Simulation summary

With PBE0-D3(BJ)/SMD//B3LYP-D4 with no outer waters, we obtain for the aqueous equilibrium [La(C2O4)(H2O)7]⁺ + C2O4²⁻ ⇌ [La(C2O4)2(H2O)4]⁻ + 3 H2O (ligand, in any protonation state: oxalate) (remark: the same calculation in ωB97M-V/SMD missed its lab check; the method's mean absolute error on like measurements is 10.0 log units) a log10 of the binding constant at 25 °C of 9.3.
Calculations on the aqueous equilibrium [Mn(H2O)6]³⁺ + HPO4²⁻ ⇌ [Mn(H2PO4)(OH)(H2O)4]⁺ + H2O (ligand, in any protonation state: phosphate) with PBE0-D3(BJ)/SMD//B3LYP-D4 with 12 explicit outer waters (remark: the same calculation in ωB97M-V/SMD missed its lab check; the method's mean absolute error on like measurements is 3.3 log units) yield a log10 of the binding constant at 25 °C of 9.9.
Calculations on the aqueous-phase ligand exchange [Pb(C2O4)(H2O)2] + C2O4²⁻ → [Pb(C2O4)2]²⁻ + 2 H2O (ligand, in any protonation state: oxalate) with ωB97M-V/SMD//B3LYP-D4 with no outer waters (remark: this method missed its lab check; the method's mean absolute error on like measurements is 9.3 log units) yield a log10 of the binding constant at 25 °C of 8.4 and a standard Gibbs energy of reaction at 25 °C of -48.2 kJ/mol.
Calculations on the ligand exchange reaction [Cd(C3H4N2)(H2O)5]²⁺ + C3H4N2 → [Cd(C3H4N2)2(H2O)4]²⁺ + H2O in water (ligand, in any protonation state: pyrazole) with r2SCAN-D4/SMD//B3LYP-D4 with 12 explicit outer waters (remark: the same calculation in ωB97M-V/SMD missed its lab check; the method's mean absolute error on like measurements is 2.9 log units) yield a log10 of the binding constant at 25 °C of 2.4.
Calculations on the reaction of [Ga(H2O)6]³⁺ with C7H5N2⁻ in water to give [Ga(C7H6N2)(OH)(H2O)4]²⁺ and H2O (ligand, in any protonation state: benzimidazole) with LC-ωPBE-D3(BJ)/SMD//B3LYP-D4 with no outer waters (remark: the same calculation in ωB97M-V/SMD missed its lab check; the method's mean absolute error on like measurements is 10.4 log units) yield a log10 of the binding constant at 25 °C of 26.3.
Calculations on the ligand exchange reaction [Sn(C3H4N2)(H2O)3]²⁺ + C3H4N2 → [Sn(C3H4N2)2(H2O)2]²⁺ + H2O in water (ligand, in any protonation state: imidazole) with LC-ωPBE-D3(BJ)/SMD//B3LYP-D4 with no outer waters (remark: the same calculation in ωB97M-V/SMD missed its lab check; the method's mean absolute error on like measurements is 10.4 log units) yield a log10 of the binding constant at 25 °C of 4.9.
With PBE0-D3(BJ)/SMD//B3LYP-D4 with 12 explicit outer waters, we obtain for the aqueous equilibrium [Sn(SO4)(H2O)3] + SO4²⁻ ⇌ [Sn(SO4)2(H2O)2]²⁻ + H2O (ligand, in any protonation state: sulfate) (remark: the same calculation in ωB97M-V/SMD missed its lab check; the method's mean absolute error on like measurements is 3.3 log units) a log10 of the binding constant at 25 °C of -0.4.
With ωB97M-V/SMD//B3LYP-D4 with no outer waters, we obtain for the aqueous equilibrium [V(H2O)6]³⁺ + C6H4O2²⁻ ⇌ [V(C6H4O2)(H2O)4]⁺ + 2 H2O (ligand, in any protonation state: catecholate) (remark: this method missed its lab check; the method's mean absolute error on like measurements is 9.3 log units) a log10 of the binding constant at 25 °C of 45.0 and a standard Gibbs energy of reaction at 25 °C of -256.9 kJ/mol.